[PBEsol] La4Pb2I3 in #164: electron-phonon-coupling-weighted log-average phonon energy = 9.4 meV, twice the first moment of the Eliashberg function α²F(ω) = 29 meV²
[PBEsol] In2La6O in #225: electron-phonon-coupling-weighted log-average phonon energy = 6.1 meV, London penetration depth λ_L in the clean limit = 111 nm, intrinsic coherence length ξ_0 = 26 nm, superconducting gap anisotropy on the Fermi surface = 39 %, twice the first moment of the Eliashberg function α²F(ω) = 123 meV²